First-principles data

Li2BeSnSe4 (space group I-4), at 1.5 GPa / SG4 / volume: 21.7 Å³/atom
Al₃O (space group #182), on the lattice of Sc3O / r²SCAN / mean distance to the nearest neighbour: 2.316 Å / mean distance from the Al site to its 2 nearest neighbours: 2.316 Å
V₂MnBaK₂O₈ (space group #164) / HSE06 / theoretical band gap: 3.86 eV
IrSr₂ (space group #225) / r²SCAN-L / volume: 31.8 Å³/atom